First-principles data

Q: What does transition-state theory with Eckart tunneling on r²SCAN-D4//ωB97X-D3(BJ) give for Nb(CH3O)5 + Si2H6 → NbH(CH3O)4 + CH3OSiH2SiH3 (gas-phase ligand exchange) (remark: not checked against measurements)?
A: The log10 of the rate constant in cm³ molecule⁻¹ s⁻¹ (100 °C, high-pressure limit) is -20.1, the log10 of the rate constant in cm³ molecule⁻¹ s⁻¹ (200 °C, high-pressure limit) is -19.2, the log10 of the rate constant in cm³ molecule⁻¹ s⁻¹ (300 °C, high-pressure limit) is -18.6 and the log10 of the rate constant in cm³ molecule⁻¹ s⁻¹ (400 °C, high-pressure limit) is -18.1.

Q: What does transition-state theory with Eckart tunneling on PBE0-D3(BJ)//ωB97X-D3(BJ) give for the gas-phase reaction Al(CH3)3 + Si(OCH3)(OSiH3)3 → Al(OSi(OSiH3)3)(CH3)2 + C2H6 (second reactant: a molecular model of a methoxy group; surface modeled: silica) (remark: not checked against measurements)?
A: The log10 of the rate constant in cm³ molecule⁻¹ s⁻¹ (100 °C, high-pressure limit) is -39.4, the log10 of the rate constant in cm³ molecule⁻¹ s⁻¹ (200 °C, high-pressure limit) is -34.4, the log10 of the rate constant in cm³ molecule⁻¹ s⁻¹ (300 °C, high-pressure limit) is -31.1 and the log10 of the rate constant in cm³ molecule⁻¹ s⁻¹ (400 °C, high-pressure limit) is -28.7.

Task: estimate the transition-state theory with Eckart tunneling on ωB97M-V//ωB97X-D3(BJ) result for the gas-phase protolysis In(CH3)3 + HCl → In(CH3)2Cl + CH4 (remark: this method missed its lab check on rates).
Answer: log10 of the rate constant in cm³ molecule⁻¹ s⁻¹ (100 °C, high-pressure limit) -15.4, log10 of the rate constant in cm³ molecule⁻¹ s⁻¹ (200 °C, high-pressure limit) -15.0, log10 of the rate constant in cm³ molecule⁻¹ s⁻¹ (300 °C, high-pressure limit) -14.7 and log10 of the rate constant in cm³ molecule⁻¹ s⁻¹ (400 °C, high-pressure limit) -14.4

Task: estimate the transition-state theory with Eckart tunneling on PBE0-D3(BJ)//ωB97X-D3(BJ) result for the gas-phase reaction WF6 + Si(OCH3)(OSiH3)3 → W(OSi(OSiH3)3)F5 + CH3F (second reactant: a molecular model of a methoxy group; surface modeled: silica) (remark: not checked against measurements).
Answer: log10 of the rate constant in cm³ molecule⁻¹ s⁻¹ (100 °C, high-pressure limit) -48.7, log10 of the rate constant in cm³ molecule⁻¹ s⁻¹ (200 °C, high-pressure limit) -41.7, log10 of the rate constant in cm³ molecule⁻¹ s⁻¹ (300 °C, high-pressure limit) -37.2 and log10 of the rate constant in cm³ molecule⁻¹ s⁻¹ (400 °C, high-pressure limit) -33.9

Q: What does transition-state theory with Eckart tunneling on PBE0-D3(BJ)//ωB97X-D3(BJ) give for the formation of Rh(CH2CHCH2)2(N(CH3)2) and SiH3CH2CHCH2 from Rh(CH2CHCH2)3 and SiH3N(CH3)2 by gas-phase ligand exchange (remark: not checked against measurements)?
A: The log10 of the rate constant in cm³ molecule⁻¹ s⁻¹ (100 °C, high-pressure limit) is -34.9, the log10 of the rate constant in cm³ molecule⁻¹ s⁻¹ (200 °C, high-pressure limit) is -31.2, the log10 of the rate constant in cm³ molecule⁻¹ s⁻¹ (300 °C, high-pressure limit) is -28.8 and the log10 of the rate constant in cm³ molecule⁻¹ s⁻¹ (400 °C, high-pressure limit) is -27.0.

Q: What does transition-state theory with Eckart tunneling on r²SCAN-D4//ωB97X-D3(BJ) give for the gas-phase abstraction reaction of H atoms with TaF5 to give TaF4 and HF (remark: not checked against measurements; strong spin-orbit coupling is left out)?
A: The log10 of the rate constant in cm³ molecule⁻¹ s⁻¹ (100 °C, high-pressure limit) is -18.0, the log10 of the rate constant in cm³ molecule⁻¹ s⁻¹ (200 °C, high-pressure limit) is -16.4, the log10 of the rate constant in cm³ molecule⁻¹ s⁻¹ (300 °C, high-pressure limit) is -15.3 and the log10 of the rate constant in cm³ molecule⁻¹ s⁻¹ (400 °C, high-pressure limit) is -14.6.

Task: estimate the transition-state theory with Eckart tunneling on CCSD(T)//ωB97X-D3(BJ) result for the oxidative addition RhCl(CO)2(g) + NH3(g) → RhH(NH2)Cl(CO)2(g) (remark: the same calculation in ωB97M-V missed its lab check on rates; may be far slower at low pressure; the pair may be trapped as a complex; its basis overbinds saddles with such heavy atoms, so the barrier is probably too low).
Answer: log10 of the rate constant in cm³ molecule⁻¹ s⁻¹ (100 °C, high-pressure limit) -20.8, log10 of the rate constant in cm³ molecule⁻¹ s⁻¹ (200 °C, high-pressure limit) -19.3, log10 of the rate constant in cm³ molecule⁻¹ s⁻¹ (300 °C, high-pressure limit) -18.2 and log10 of the rate constant in cm³ molecule⁻¹ s⁻¹ (400 °C, high-pressure limit) -17.5

Task: estimate the transition-state theory with Eckart tunneling on ωB97M-V//ωB97X-D3(BJ) result for the gas-phase ligand exchange Pt(CH3)2(CO)2 + SiH2Cl2 → Pt(CH3)Cl(CO)2 + SiH2ClCH3 (remark: not checked against measurements; part of the path wasn't followed, so the barrier may be higher).
Answer: log10 of the rate constant in cm³ molecule⁻¹ s⁻¹ (100 °C, high-pressure limit) -39.2, log10 of the rate constant in cm³ molecule⁻¹ s⁻¹ (200 °C, high-pressure limit) -34.3, log10 of the rate constant in cm³ molecule⁻¹ s⁻¹ (300 °C, high-pressure limit) -31.1 and log10 of the rate constant in cm³ molecule⁻¹ s⁻¹ (400 °C, high-pressure limit) -28.7

Task: estimate the transition-state theory with Eckart tunneling on ωB97M-V//ωB97X-D3(BJ) result for the gas-phase reaction Hf(N(CH3)2)3Cp + Si(NH2)4 → Hf(NHSi(NH2)3)(N(CH3)2)2Cp + HN(CH3)2 (second reactant: a molecular model of an amino group; surface modeled: silicon nitride) (remark: not checked against measurements; another of the model's groups binds in the highest saddle, which may lie too low; overstated, as the saddle lies below the reactants).
Answer: log10 of the rate constant in cm³ molecule⁻¹ s⁻¹ (100 °C, high-pressure limit) -17.7, log10 of the rate constant in cm³ molecule⁻¹ s⁻¹ (200 °C, high-pressure limit) -17.6, log10 of the rate constant in cm³ molecule⁻¹ s⁻¹ (300 °C, high-pressure limit) -17.5 and log10 of the rate constant in cm³ molecule⁻¹ s⁻¹ (400 °C, high-pressure limit) -17.3

Task: estimate the transition-state theory with Eckart tunneling on ωB97M-V//ωB97X-D3(BJ) result for the gas-phase oxidative addition Ir(hfac)(CO)2 + H2 → IrH2(hfac)(CO)2 (hfac: hexafluoroacetylacetonate) (remark: this method missed its lab check on rates; may be far slower at low pressure).
Answer: log10 of the rate constant in cm³ molecule⁻¹ s⁻¹ (100 °C, high-pressure limit) -23.9, log10 of the rate constant in cm³ molecule⁻¹ s⁻¹ (200 °C, high-pressure limit) -21.3, log10 of the rate constant in cm³ molecule⁻¹ s⁻¹ (300 °C, high-pressure limit) -19.6 and log10 of the rate constant in cm³ molecule⁻¹ s⁻¹ (400 °C, high-pressure limit) -18.4

Q: What does transition-state theory with Eckart tunneling on PW6B95-D3(BJ)//ωB97X-D3(BJ) give for WCl6 + SiH(CH3)3 → WHCl5 + SiCl(CH3)3 (gas-phase ligand exchange) (remark: not checked against measurements; part of the path wasn't followed, so the barrier may be higher)?
A: The log10 of the rate constant in cm³ molecule⁻¹ s⁻¹ (100 °C, high-pressure limit) is -21.9, the log10 of the rate constant in cm³ molecule⁻¹ s⁻¹ (200 °C, high-pressure limit) is -20.3, the log10 of the rate constant in cm³ molecule⁻¹ s⁻¹ (300 °C, high-pressure limit) is -19.2 and the log10 of the rate constant in cm³ molecule⁻¹ s⁻¹ (400 °C, high-pressure limit) is -18.5.

Task: estimate the transition-state theory with Eckart tunneling on PW6B95-D3(BJ)//ωB97X-D3(BJ) result for the gas-phase ligand exchange Ir(acac)(cod) + SiH2Cl2 → Ir(cod)Cl + SiH2ClOC(CH3)(CHC(CH3)(O)) (acac: acetylacetonate, cod: 1,5-cyclooctadiene) (remark: not checked against measurements).
Answer: log10 of the rate constant in cm³ molecule⁻¹ s⁻¹ (100 °C, high-pressure limit) -24.6, log10 of the rate constant in cm³ molecule⁻¹ s⁻¹ (200 °C, high-pressure limit) -22.7, log10 of the rate constant in cm³ molecule⁻¹ s⁻¹ (300 °C, high-pressure limit) -21.5 and log10 of the rate constant in cm³ molecule⁻¹ s⁻¹ (400 °C, high-pressure limit) -20.6

Task: estimate the transition-state theory with Eckart tunneling on ωB97M-V//ωB97X-D3(BJ) result for the gas-phase silylation SiH2I2 + SiH4 → SiH3SiHI2 + H2 (remark: not checked against measurements).
Answer: log10 of the rate constant in cm³ molecule⁻¹ s⁻¹ (100 °C, high-pressure limit) -51.0, log10 of the rate constant in cm³ molecule⁻¹ s⁻¹ (200 °C, high-pressure limit) -43.1, log10 of the rate constant in cm³ molecule⁻¹ s⁻¹ (300 °C, high-pressure limit) -37.8 and log10 of the rate constant in cm³ molecule⁻¹ s⁻¹ (400 °C, high-pressure limit) -34.0

Task: estimate the transition-state theory with Eckart tunneling on ωB97M-V//ωB97X-D3(BJ) result for the gas-phase oxidative addition Ru(Me-amd)2(CO) + NH3 → RuH(Me-amd)2(NH2)(CO) (Me-amd: N,N'-dimethylacetamidinate) (remark: this method missed its lab check on rates; may be far slower at low pressure).
Answer: log10 of the rate constant in cm³ molecule⁻¹ s⁻¹ (100 °C, high-pressure limit) -27.9, log10 of the rate constant in cm³ molecule⁻¹ s⁻¹ (200 °C, high-pressure limit) -25.0, log10 of the rate constant in cm³ molecule⁻¹ s⁻¹ (300 °C, high-pressure limit) -23.0 and log10 of the rate constant in cm³ molecule⁻¹ s⁻¹ (400 °C, high-pressure limit) -21.6

Q: What does transition-state theory with Eckart tunneling on ωB97M-V//ωB97X-D3(BJ) give for the gas-phase reaction SiCl(CH3)3 + SiH(OSiH3)3 → SiH(CH3)3 + SiCl(OSiH3)3 (second reactant: a molecular model of a hydride; surface modeled: silica) (remark: not checked against measurements)?
A: The log10 of the rate constant in cm³ molecule⁻¹ s⁻¹ (100 °C, high-pressure limit) is -39.7, the log10 of the rate constant in cm³ molecule⁻¹ s⁻¹ (200 °C, high-pressure limit) is -34.6, the log10 of the rate constant in cm³ molecule⁻¹ s⁻¹ (300 °C, high-pressure limit) is -31.3 and the log10 of the rate constant in cm³ molecule⁻¹ s⁻¹ (400 °C, high-pressure limit) is -28.9.

Q: What does transition-state theory with Eckart tunneling on PW6B95-D3(BJ)//ωB97X-D3(BJ) give for the vapor-phase conversion of RuCl4 and SiH3 into RuCl3 and SiH3Cl by an abstraction mechanism (remark: not checked against measurements; in ωB97M-V at 300 °C it's limited by collisions, so only an upper bound; a ground state's spin is unsure; needs a change of spin, so may be far slower; overstated, as the saddle lies below the reactants)?
A: The log10 of the rate constant in cm³ molecule⁻¹ s⁻¹ (100 °C, quartet path, high-pressure limit) is -9.4, the log10 of the rate constant in cm³ molecule⁻¹ s⁻¹ (200 °C, quartet path, high-pressure limit) is -9.3, the log10 of the rate constant in cm³ molecule⁻¹ s⁻¹ (300 °C, quartet path, high-pressure limit) is -9.3 and the log10 of the rate constant in cm³ molecule⁻¹ s⁻¹ (400 °C, quartet path, high-pressure limit) is -9.2.

Task: estimate the transition-state theory with Eckart tunneling on PBE0-D3(BJ)//ωB97X-D3(BJ) result for AlH(CH3)2 + SiH2Cl2 → Al(CH3)2Cl + SiH3Cl (gas-phase ligand exchange) (remark: not checked against measurements; overstated, as the saddle lies below the reactants).
Answer: log10 of the rate constant in cm³ molecule⁻¹ s⁻¹ (100 °C, high-pressure limit) -12.7, log10 of the rate constant in cm³ molecule⁻¹ s⁻¹ (200 °C, high-pressure limit) -13.1, log10 of the rate constant in cm³ molecule⁻¹ s⁻¹ (300 °C, high-pressure limit) -13.3 and log10 of the rate constant in cm³ molecule⁻¹ s⁻¹ (400 °C, high-pressure limit) -13.5

Task: estimate the transition-state theory with Eckart tunneling on ωB97M-V//ωB97X-D3(BJ) result for BCl3 + AlH(CH3)2 → BHCl2 + Al(CH3)2Cl (gas-phase ligand exchange) (remark: not checked against measurements; in ωB97M-V at 300 °C it's limited by collisions, so only an upper bound; overstated, as the saddle lies below the reactants).
Answer: log10 of the rate constant in cm³ molecule⁻¹ s⁻¹ (100 °C, high-pressure limit) -9.5, log10 of the rate constant in cm³ molecule⁻¹ s⁻¹ (200 °C, high-pressure limit) -9.4, log10 of the rate constant in cm³ molecule⁻¹ s⁻¹ (300 °C, high-pressure limit) -9.4 and log10 of the rate constant in cm³ molecule⁻¹ s⁻¹ (400 °C, high-pressure limit) -9.3

Task: estimate the transition-state theory with Eckart tunneling on ωB97M-V//ωB97X-D3(BJ) result for the gas-phase reaction Si(CH3)2(N(CH3)2)2 + Si(OH)(OSiH3)3 → Si(OH)(CH3)2(N(CH3)2) + Si(OSiH3)3(N(CH3)2) (second reactant: a molecular model of a lone silanol; surface modeled: silica) (remark: not checked against measurements).
Answer: log10 of the rate constant in cm³ molecule⁻¹ s⁻¹ (100 °C, high-pressure limit) -30.0, log10 of the rate constant in cm³ molecule⁻¹ s⁻¹ (200 °C, high-pressure limit) -27.8, log10 of the rate constant in cm³ molecule⁻¹ s⁻¹ (300 °C, high-pressure limit) -26.2 and log10 of the rate constant in cm³ molecule⁻¹ s⁻¹ (400 °C, high-pressure limit) -25.1

Task: estimate the transition-state theory with Eckart tunneling on r²SCAN-D4//ωB97X-D3(BJ) result for the gas-phase reaction WF6 + Si(CH3)(OSiH3)3 → W(CH3)F5 + SiF(OSiH3)3 (second reactant: a molecular model of a methyl; surface modeled: a low-k organosilicate) (remark: not checked against measurements).
Answer: log10 of the rate constant in cm³ molecule⁻¹ s⁻¹ (100 °C, high-pressure limit) -46.2, log10 of the rate constant in cm³ molecule⁻¹ s⁻¹ (200 °C, high-pressure limit) -39.9, log10 of the rate constant in cm³ molecule⁻¹ s⁻¹ (300 °C, high-pressure limit) -35.7 and log10 of the rate constant in cm³ molecule⁻¹ s⁻¹ (400 °C, high-pressure limit) -32.8

Task: estimate the transition-state theory with Eckart tunneling on r²SCAN-D4//ωB97X-D3(BJ) result for the gas-phase reaction Al(CH3CH(CH3)O)(CH3)2 + SiH(OSiH3)3 → AlH(CH3CH(CH3)O)(CH3) + Si(CH3)(OSiH3)3 (second reactant: a molecular model of a hydride; surface modeled: silica) (remark: not checked against measurements).
Answer: log10 of the rate constant in cm³ molecule⁻¹ s⁻¹ (100 °C, high-pressure limit) -28.8, log10 of the rate constant in cm³ molecule⁻¹ s⁻¹ (200 °C, high-pressure limit) -26.4, log10 of the rate constant in cm³ molecule⁻¹ s⁻¹ (300 °C, high-pressure limit) -24.8 and log10 of the rate constant in cm³ molecule⁻¹ s⁻¹ (400 °C, high-pressure limit) -23.7

Q: What does transition-state theory with Eckart tunneling on PW6B95-D3(BJ)//ωB97X-D3(BJ) give for the homogeneous gas-phase protolytic reaction between NbI5 and HCOOH producing Nb(HCOO)I4 and HI (remark: the same calculation in ωB97M-V missed its lab check on rates; overstated, as the saddle lies below the reactants; another path may be far faster)?
A: The log10 of the rate constant in cm³ molecule⁻¹ s⁻¹ (100 °C, high-pressure limit) is -14.2, the log10 of the rate constant in cm³ molecule⁻¹ s⁻¹ (200 °C, high-pressure limit) is -14.3, the log10 of the rate constant in cm³ molecule⁻¹ s⁻¹ (300 °C, high-pressure limit) is -14.2 and the log10 of the rate constant in cm³ molecule⁻¹ s⁻¹ (400 °C, high-pressure limit) is -14.2.

Task: estimate the transition-state theory with Eckart tunneling on r²SCAN-D4//ωB97X-D3(BJ) result for the reaction of SiCl4 with SiHCl3 to form Si2Cl6 and HCl in the gas phase (remark: not checked against measurements).
Answer: log10 of the rate constant in cm³ molecule⁻¹ s⁻¹ (100 °C, high-pressure limit) -52.0, log10 of the rate constant in cm³ molecule⁻¹ s⁻¹ (200 °C, high-pressure limit) -44.1, log10 of the rate constant in cm³ molecule⁻¹ s⁻¹ (300 °C, high-pressure limit) -38.9 and log10 of the rate constant in cm³ molecule⁻¹ s⁻¹ (400 °C, high-pressure limit) -35.2

Task: estimate the transition-state theory with Eckart tunneling on r²SCAN-D4//ωB97X-D3(BJ) result for the homogeneous gas-phase protolytic reaction between Al(C2H5)3 and HI producing Al(C2H5)2I and C2H6 (remark: the same calculation in ωB97M-V missed its lab check on rates; overstated, as the saddle lies below the reactants).
Answer: log10 of the rate constant in cm³ molecule⁻¹ s⁻¹ (100 °C, high-pressure limit) -11.1, log10 of the rate constant in cm³ molecule⁻¹ s⁻¹ (200 °C, high-pressure limit) -11.6, log10 of the rate constant in cm³ molecule⁻¹ s⁻¹ (300 °C, high-pressure limit) -11.9 and log10 of the rate constant in cm³ molecule⁻¹ s⁻¹ (400 °C, high-pressure limit) -12.0

Q: What does transition-state theory with Eckart tunneling on r²SCAN-D4//ωB97X-D3(BJ) give for the gas-phase silylation Ni(CH2CHCH2)Cp + SiH2Cl2 → Ni(SiHCl2)Cp + CH3CHCH2 (remark: not checked against measurements; part of the path wasn't followed, so the barrier may be higher)?
A: The log10 of the rate constant in cm³ molecule⁻¹ s⁻¹ (100 °C, high-pressure limit) is -19.9, the log10 of the rate constant in cm³ molecule⁻¹ s⁻¹ (200 °C, high-pressure limit) is -18.8, the log10 of the rate constant in cm³ molecule⁻¹ s⁻¹ (300 °C, high-pressure limit) is -18.1 and the log10 of the rate constant in cm³ molecule⁻¹ s⁻¹ (400 °C, high-pressure limit) is -17.6.

Q: What does transition-state theory with Eckart tunneling on ωB97M-V//ωB97X-D3(BJ) give for BCl3 + SiH2I2 → BCl2I + SiH2ClI (gas-phase ligand exchange) (remark: not checked against measurements)?
A: The log10 of the rate constant in cm³ molecule⁻¹ s⁻¹ (100 °C, high-pressure limit) is -32.6, the log10 of the rate constant in cm³ molecule⁻¹ s⁻¹ (200 °C, high-pressure limit) is -28.8, the log10 of the rate constant in cm³ molecule⁻¹ s⁻¹ (300 °C, high-pressure limit) is -26.3 and the log10 of the rate constant in cm³ molecule⁻¹ s⁻¹ (400 °C, high-pressure limit) is -24.5.

Task: estimate the transition-state theory with Eckart tunneling on PW6B95-D3(BJ)//ωB97X-D3(BJ) result for the gas-phase ligand exchange Cu(dmap)2 + AlH3 → CuH(dmap) + AlH2(dmap) (dmap: 1-dimethylamino-2-propoxide) (remark: not checked against measurements; in ωB97M-V at 300 °C it's limited by collisions, so only an upper bound; overstated, as the saddle lies below the reactants; the pair may be trapped as a complex).
Answer: log10 of the rate constant in cm³ molecule⁻¹ s⁻¹ (100 °C, high-pressure limit) -9.4, log10 of the rate constant in cm³ molecule⁻¹ s⁻¹ (200 °C, high-pressure limit) -9.3, log10 of the rate constant in cm³ molecule⁻¹ s⁻¹ (300 °C, high-pressure limit) -9.3 and log10 of the rate constant in cm³ molecule⁻¹ s⁻¹ (400 °C, high-pressure limit) -9.2

Q: What does transition-state theory with Eckart tunneling on CCSD(T)//ωB97X-D3(BJ) give for TiF4 + SiH2Cl2 → TiHF3 + SiHCl2F (gas-phase ligand exchange) (remark: not checked against measurements; its basis overbinds saddles with such heavy atoms, so the barrier is probably too low)?
A: The log10 of the rate constant in cm³ molecule⁻¹ s⁻¹ (100 °C, high-pressure limit) is -27.4, the log10 of the rate constant in cm³ molecule⁻¹ s⁻¹ (200 °C, high-pressure limit) is -24.6, the log10 of the rate constant in cm³ molecule⁻¹ s⁻¹ (300 °C, high-pressure limit) is -22.8 and the log10 of the rate constant in cm³ molecule⁻¹ s⁻¹ (400 °C, high-pressure limit) is -21.6.

Q: What does transition-state theory with Eckart tunneling on PW6B95-D3(BJ)//ωB97X-D3(BJ) give for the gas-phase oxidative addition CoCp(CO) + H2 → CoH2Cp(CO) (remark: the same calculation in ωB97M-V missed its lab check on rates; needs a change of spin, so may be far slower; overstated, as the saddle lies below the reactants; may be far slower at low pressure; a path in another spin may be far faster)?
A: The log10 of the rate constant in cm³ molecule⁻¹ s⁻¹ (100 °C, singlet path, high-pressure limit) is -13.4, the log10 of the rate constant in cm³ molecule⁻¹ s⁻¹ (200 °C, singlet path, high-pressure limit) is -13.3, the log10 of the rate constant in cm³ molecule⁻¹ s⁻¹ (300 °C, singlet path, high-pressure limit) is -13.3 and the log10 of the rate constant in cm³ molecule⁻¹ s⁻¹ (400 °C, singlet path, high-pressure limit) is -13.2.

Q: What does transition-state theory with Eckart tunneling on PW6B95-D3(BJ)//ωB97X-D3(BJ) give for the homogeneous gas-phase protolytic reaction between SiH2I2 and HCl producing SiHClI2 and H2 (remark: the same calculation in ωB97M-V missed its lab check on rates)?
A: The log10 of the rate constant in cm³ molecule⁻¹ s⁻¹ (100 °C, high-pressure limit) is -33.6, the log10 of the rate constant in cm³ molecule⁻¹ s⁻¹ (200 °C, high-pressure limit) is -29.2, the log10 of the rate constant in cm³ molecule⁻¹ s⁻¹ (300 °C, high-pressure limit) is -26.3 and the log10 of the rate constant in cm³ molecule⁻¹ s⁻¹ (400 °C, high-pressure limit) is -24.2.

Q: What does transition-state theory with Eckart tunneling on ωB97M-V//ωB97X-D3(BJ) give for the gas-phase oxidative addition Ru(C2H5)Cp(CO) + SiH2Cl2 → RuH(SiHCl2)(C2H5)Cp(CO) (remark: this method missed its lab check on rates; may be far slower at low pressure)?
A: The log10 of the rate constant in cm³ molecule⁻¹ s⁻¹ (100 °C, high-pressure limit) is -20.7, the log10 of the rate constant in cm³ molecule⁻¹ s⁻¹ (200 °C, high-pressure limit) is -19.5, the log10 of the rate constant in cm³ molecule⁻¹ s⁻¹ (300 °C, high-pressure limit) is -18.7 and the log10 of the rate constant in cm³ molecule⁻¹ s⁻¹ (400 °C, high-pressure limit) is -18.1.

Task: estimate the transition-state theory with Eckart tunneling on ωB97M-V//ωB97X-D3(BJ) result for WF6 + Al(C2H5)3 → W(C2H5)F5 + Al(C2H5)2F (gas-phase ligand exchange) (remark: not checked against measurements).
Answer: log10 of the rate constant in cm³ molecule⁻¹ s⁻¹ (100 °C, high-pressure limit) -18.8, log10 of the rate constant in cm³ molecule⁻¹ s⁻¹ (200 °C, high-pressure limit) -18.0, log10 of the rate constant in cm³ molecule⁻¹ s⁻¹ (300 °C, high-pressure limit) -17.5 and log10 of the rate constant in cm³ molecule⁻¹ s⁻¹ (400 °C, high-pressure limit) -17.1